Computed values

HSE gives KCuVCl6 [C2] a calculated band gap of 2.48 eV.
r²SCAN predicts that Sc2W2Si2C [C2/m] has a density of states at the Fermi energy including spin-orbit interaction of 0.21 per eV per atom and an atomization energy per atom with SOC of 6.25 eV per atom.